Simulation summary

| compound | space group | functional | remark | bulk/shear modulus ratio | longitudinal sound velocity [km/s] | sound velocity vT (shear mode) [km/s] | mean sound velocity vm [km/s] | Debye temperature TD [K] | minimum lattice contribution to the thermal conductivity [W m⁻¹ K⁻¹] |
|---|---|---|---|---|---|---|---|---|---|
| HoCu2Si2 | I4/mmm | DFT-r2SCAN | metallic, and in good metals electrons carry most of the heat | 1.59 | 5.59 | 3.27 | 3.63 | 434 | 1.1 |
| CaIn2TiO6 | R3 | DFT-r2SCAN | - | 2.57 | 6.72 | 3.40 | 3.81 | 490 | 1.4 |
| Ca2LaIn | P4/mmm | DFT-r2SCAN | metallic, and in good metals electrons carry most of the heat | 1.32 | 3.89 | 2.39 | 2.64 | 244 | 0.47 |
| Cu2HgSiTe3S | Cm | r²SCAN+rVV10 | - | 2.46 | 3.81 | 1.95 | 2.19 | 222 | 0.50 |